DFT results

β-Si$_{3}$N$_{4}$, C interstitial (C$_{i}$), charge +1, C1 symmetry, local vibrational mode: the highest of 2, mainly a stretch of N-C by RPBE at r2SCAN's lattice -> vibrational frequency in the harmonic approximation 1343 cm^-1
c-Si, N–O defect pair (N$_{i}$–O$_{i}$), charge +1, Cs symmetry, local vibrational mode: the 3rd highest of 6 by RPBE at r2SCAN's lattice -> harmonic mode frequency ω (64-site supercell, Brillouin zone sampled at one point) 691 cm^-1
pristine GaN(10-10), etch step *NH2 + *NH → *N + NH3(g) (NH3 forming from NH2 and a neighbouring NH; once the site has reacted with 3 HF), 0.99 nm² slab model by r2SCAN+rVV10 (remark: not checked against measurements; may include halogens' moves to other cations; other bonds change too; the initial surface may have a lower form) -> reaction energy (to the separated products, at the best site found) 2.62 eV
aqueous etch step in which OH⁻ breaks the Si-O bond of the Hf-silicate cluster Si(OH)$_{3}$-OHf(OH)$_{3}$, with 3 extra explicit water molecules and 1 M etchant, via an associative route by ωB97M-V/SMD//B3LYP-D4 (remark: this method missed its lab check; in ωB97M-V/SMD it lies below a neighboring minimum, so is no barrier from that side; includes the metal's uptake of water; the metal may hold too few waters; forms with a further bridge, which can be much lower, were left out) -> relative free energy of the second transition structure (H transfer) at 25 °C, with the sum of the isolated reactants set to zero -20.7 kJ mol⁻¹
cubic (B1) Al$_{0.67}$Sc$_{0.33}$N with 18.8% Be on the cation sublattice and 6.25% compensating vacancies on the N sublattice, unstressed, disorder represented by a single Al$_{23}$Sc$_{16}$Be$_{9}$N$_{45}$ quasirandom cell by HSE06 on r2SCAN+rVV10 geometries (remark: the same calculation in r2SCAN+rVV10 missed its lab check) -> relative energy (wurtzite phase = 0) 86.1 meV per formula unit
HfO2 [Pca21], vacancy of Hf next to a vacancy of O, in its lowest form at each charge by HSE06 (remark: not checked against measurements) -> ΔV$_{rel}$ (q = -2, E$_{F}$ = E$_{V}$) 6.2 Å3, trace of the relaxation volume tensor for q = -2, E$_{F}$ at the CBM 3.4 Å3, linear strain dependence of the formation energy under in-plane biaxial tension on (001), defect charge -2, Fermi level pinned at the valence band edge -19 meV/%, strain coefficient of the formation energy for uniaxial stress along [100], tension positive, charge state q = -2, E$_{F}$ = VBM 16 meV/%
WC(32-51) twin GB (WC prototype) by r²SCAN (remark: a lower structure may exist) -> site-to-nucleus distance of the largest interstitial site 2.02 Å
AlN(10-10) fully covered by OH on the top Al sites and H on the top N sites, one per site, reaction O-H* + HfCl4 → O-HfCl3* + HCl (first ligand exchange), lateral cell area of 0.93 nm² by HSE06-D3(BJ)//r2SCAN+rVV10 (remark: not checked against measurements) -> adsorption energy before reaction (negative if bound) -2.59 eV
a-InGaZnO (In:Ga:Zn = 2:1:1), Zn atom (neighbours O at 1.91, 1.97, 1.97 and 2.06 Å; H at 1.80 Å; nearest metal Ga at 2.93 Å; 1.8 Å from the defect) at interstitial H (charge 0; as H on metal; nearest metals Zn at 1.8 Å, Zn at 1.9 Å, In at 2.0 Å, Zn at 2.4 Å and Ga at 3.2 Å) by LAK on r2SCAN geometries (remark: a learned potential made the glass; the isotropic part lacks core polarization; this form is never the stable one in HSE06) -> isotropic part of the ⁶⁷Zn hyperfine interaction -26.5 MHz, zinc-67 principal hyperfine parameter A of smallest magnitude -11.4 MHz, intermediate-magnitude principal value of the ⁶⁷Zn hyperfine tensor -28.7 MHz, principal ⁶⁷Zn HFCC (largest in magnitude) -39.4 MHz
β-Ga2O3 [C2/m], interstitial Zn, in the lowest form on its migration path by PBEsol (remark: a rival form or path lies close; not checked against measurements) -> minimum principal component of the elastic dipole tensor, charge state +2, Fermi level at the valence band maximum (positive for expansion) 9.1 eV, middle of the three eigenvalues of the elastic dipole P, charge state q = +2, Fermi level pinned at the VBM, P > 0 for expansion 16.4 eV, highest elastic dipole principal value for the defect with charge +2, Fermi level at the top of the valence band (expansion positive) 20.8 eV
gaseous MoCl5(NHtBu), name: (tert-butylamido)pentachloromolybdenum by ωB97M-V//ωB97X-D3(BJ) -> N(2p) character of the hole left by vertical ionisation 41 %, Cl(3p) character of the hole left by vertical ionisation 39 %, Mo(4d) character of the hole left by vertical ionisation 9 %, C(2p) character of the hole left by vertical ionisation 8 %, √⟨r²⟩ of the orbital emptied upon vertical ionization 2.2 Å
gas-phase reaction AsMe2(OMe) → AsMe2 + OMe by a collision-limit estimate on CCSD(T)//PBE0-D3(BJ) (remark: not checked against measurements) -> log10 of the upper limit to the high-pressure-limit rate constant (s⁻¹) at 200 °C -14.9, log10 of the upper limit to the high-pressure-limit rate constant (s⁻¹) at 300 °C -9.1, log10 of the upper limit to the high-pressure-limit rate constant (s⁻¹) at 400 °C -5.0